low-density amorphous InGaZnO₄ (4.75 g/cm³), O atom (bonded to 1 Ga and 2 Zn; 3.67 Å from the defect) at interstitial H (charge -1; as a hydroxyl; nearest metals Zn at 2.5 Å, In at 2.9 Å, Ga at 3.3 Å, Ga at 3.4 Å and Zn at 3.6 Å)
functional: LAK on r2SCAN geometries
remark: such values missed their lab check; a learned potential made the glass; it may ionize in a larger cell; metals trap two of the electrons, and in HSE06 such forms are almost never as stable as charge +1
¹⁷O QCC (C_Q): 4.06 MHz